Computed values

SnTiBa2O6 (space group P4/mmm) by MS2 -> theoretical smallest direct gap 2.423 eV
CH7P7O4 (space group Pc), at 1.5 GPa by HSE06+D3(BJ) -> theoretical smallest direct gap 2.195 eV
IrSr3C3P2N (space group Pm) by r2SCAN meta-GGA -> theoretical smallest direct gap 0.664 eV
CdPbSe2 (space group P3m1) by CAM-B3LYP -> theoretical smallest direct gap 4.209 eV
SnZr2S6 (space group P-3m1), -3.6% biaxial strain in the (0001) plane, other dimensions held by CAM-B3LYP -> theoretical smallest direct gap 4.920 eV
Al5InSbAs5 (space group P3m1), at 2 GPa by HSE06 hybrid DFT -> theoretical smallest direct gap 1.399 eV, median energy of the optical transitions 5.138 eV
CuLiSr2P2 (space group Pmm2) by HISS+SOC -> theoretical smallest direct gap 0.833 eV
C2H6Hg (space group P21/c), on the lattice of C2H6Zn by DD-RSH-CAM -> theoretical smallest direct gap 6.611 eV